First-principles data

RPBE//rev-vdW-DF2 gives the reaction CH3C(C)NC* → CH2C(C)NC* + H* on Co/Si-terminated CoSi(100) (remark: not checked against measurements) a ΔE of reaction with adsorbates at infinite separation of 0.54 eV. optB88-vdW//r2SCAN+rVV10 predicts that the reaction EtSH → SEt* + H* (by S-H scission, opening one of the surface's Si-O bonds; EtSH = ethanethiol) on OH-terminated amorphous SiO$_2$ (4.1 OH nm⁻²) (slab cell with a surface area of 1.45 nm²) (remark: not checked against measurements; one patch of a glass that a learned potential made; the slab has a lower form) has a ΔE$_{rxn}$ (separated reactants → adsorbed products) of -0.06 eV. r2SCAN+rVV10//rev-vdW-DF2 predicts that the elementary step Al(Me-amd)Cl2* → AlCl2* + Me-amd* on the Al/Ir-terminated IrAl (110) facet (Me-amd: N,N'-dimethylacetamidinate) (remark: this method puts whole depositions too far uphill) has a ΔE of reaction with adsorbates at infinite separation of 0.09 eV. rev-vdW-DF2 gives decomposition of surface-bound Mo(cyclo-CCHCHCHCH)(CO)2(NO) to adsorbed Mo(CO)2(NO) and adsorbed cyclo-CCHCHCHCH on molybdenum (110) (remark: this method puts whole depositions too far uphill; a ligand is bound by another atom than usual) a ΔE of reaction with adsorbates at infinite separation of 0.13 eV. RPBE//rev-vdW-DF2 predicts that CH$_3$C(CH)CH$_2$(ads) → CH$_3$CCH(ads) + CH$_2$(ads) on Cu(111) (remark: not checked against measurements) has a ΔE of reaction with adsorbates at infinite separation of 1.09 eV. optB88-vdW//rev-vdW-DF2 predicts that Cl scission step SiCl$_3$OC(CH$_3$)(CHC(CH$_3$)(O))* → SiCl$_2$OC(CH$_3$)(CHC(CH$_3$)(O))* + Cl* on the Si termination of NiSi$_2$(111) (remark: not checked against measurements; a lower, chelated state may have been missed) has a ΔE of reaction with adsorbates at infinite separation of -1.00 eV. ωB97M-V//r2SCAN+rVV10 with a CCSD(T) cluster correction predicts that the reaction Ge-H* + GeH4 → Ge-GeH3* + H2 on Si0.5Ge0.5(100)-(2×1), with one H on each dimer atom (1.22 nm² cell) (remark: not checked against measurements; one random arrangement of the alloy) has a ΔE$_{rxn}$ (separated reactants → adsorbed products) of -0.43 eV, an energy of the separated products relative to the separated reactants of -0.41 eV and a desorption energy of the gaseous by-product of 0.02 eV. RPBE//r2SCAN+rVV10 predicts that the ligand transfer O* + NbCl5 → O-NbCl4* + Cl*, which hands Cl to a top Mo atom (originally bonded to 6 O) on pristine α-MoO$_3$(010) (A = 1.29 nm² per surface cell) (remark: not checked against measurements; other bonds change too; the slab may be too thin) has a minimum ΔE$_{rxn}$ over the sites sampled (separated reactants → product) of 1.62 eV.